DFT results

compound  space group  case  theory  remark  result
SZn  P3m1  point defect Cl_S (site 8 of 8), 12.5% Cl doping  LDA+U  doubtful  net magnetic moment of the simulation cell (spin only) 0.225 μB; maximum local spin moment 0.045 μB
alpha-AlNaO2  R-3m  point defect Cd_Al, at a (0001) biaxial strain of +1.2% (ordered structure's axes), site fraction 1/7  LDA  -  net magnetic moment of the simulation cell (spin only) 1 μB; maximum local spin moment 0.139 μB
MoS8W3  Pmm2  point defect Br_S (site 2 of 4), 1 out of 16  PBE+D3(BJ)  doubtful  net magnetic moment of the simulation cell (spin only) 0.281 μB; maximum local spin moment 0.053 μB
beta-Li3PO4  Pmn21  neutral Li vacancy (site 1 of 2), 32-atom cell  PBE+D3(BJ)  -  net magnetic moment of the simulation cell (spin only) 1 μB; maximum local spin moment 0.105 μB
PbS  P6_3mc  point defect Sb_S, 1 out of 18  LDA  doubtful  net magnetic moment of the simulation cell (spin only) 0.242 μB; maximum local spin moment 0.042 μB
InGaZnO4  R3m  Hg substituting for Ga, 1 in 4  RPBE  doubtful: a missing or small moment may come from starting with too little spin, or none  net magnetic moment of the simulation cell (spin only) 0.000 μB; maximum local spin moment 0.000 μB
bcc Fe  Im-3m  point defect Ag_Fe, 1 out of 32  PBE  doubtful  net magnetic moment of the simulation cell (spin only) 71.07 μB
Ba2BiO6Ta  Pm  neutral point defect H_i, 30-atom simulation cell  PBE  doubtful: the moment doesn't fit the electron count, so bands are partly filled on this k-mesh  net magnetic moment of the simulation cell (spin only) 0.667 μB; maximum local spin moment 0.156 μB